Simulation summary

formula & symmetry & system & method & result \\
\hline
orthorhombic Y$_2$Ge$_3$ & Immm, no. 71 & - & DFT (r2SCAN) & V/N 21.8 Å3/atom \\
orthorhombic Au$_4$K$_3$ & Immm, no. 71 & (010) surface plane & DFT (r2SCAN) & E$_{surf}$ 0.16 J/m2 \\
rhombohedral VIn$_3$O$_6$ & R$\bar{3}$, no. 148 & - & hybrid DFT (HSE06) & total magnetic moment per atom 0.00 μB per atom \\
luzonite-type Ga$_3$InP$_4$ & - & - & the study of doping limits (r2SCAN+rVV10, against HSE06's band edges) & depth of the n-type pinning level below the bottom of the conduction band -0.16 eV; lowest Fermi level attainable by p-type doping, referenced to the VBM -0.52 eV; minimum of the electron and hole doping limits -0.52 eV \\